Computed values

| compound | symmetry | functional | result |
|---|---|---|---|
| Bi2CdSe4 | Fd-3m | DFT-HSE06 | calculated band gap 1.0 eV |
| monoclinic AgIrO8S2 | C2/m, No. 12 | DFT-HSE06 | calculated least direct gap 3.64 eV |
| half-Heusler BiLuNi | - | DFT-HSE06 | calculated least direct gap 0.71 eV; density 11.42 g/cm³ |
| tetragonal CsIr2SbSn | I4mm, No. 107 | DFT-r2SCAN | calculated band gap 0.0 eV |